MgZn2-type Os2Lu (r2SCAN structure) was studied in LAK, where its (ρ₀λ)_a, constant mean free path equals 16.1 ×10⁻¹⁶ Ω m², its resistivity–mean free path product for transport along c, constant-λ approximation equals 6.53 ×10⁻¹⁶ Ω m² and its resistivity-mean free path product ρλ in the constant-λ approximation (from the orientationally averaged conductivity) equals 10.8 ×10⁻¹⁶ Ω m².
fcc calcium (Fm-3m) was studied in PBEsol (remark: not checked against measurements), where its product of bulk resistivity and electron mean free path, ρ₀λ, for constant mean free path equals 12.6 ×10⁻¹⁶ Ω m².
half-Heusler PtMgSb (r2SCAN structure) was studied in r2SCAN + SOC, where its product of bulk resistivity and electron mean free path, ρ₀λ, for constant mean free path equals 12.5 ×10⁻¹⁶ Ω m².
La2C2Cl (C2/c) (r2SCAN structure, axes b < c < a) was studied in PBEsol, where its resistivity-mean free path product ρλ in the constant-λ approximation (from the orientationally averaged conductivity) equals 35.6 ×10⁻¹⁶ Ω m².